First-principles data

At the r²SCAN level, HfO2 (space group Pca21) (polar orthorhombic structure, axes b < c < a, in shear on (110) along [001], other stresses relaxed) shows a lowest Christoffel eigenvalue ρv² over all propagation directions at 8.8% shear strain of 2.7 GPa.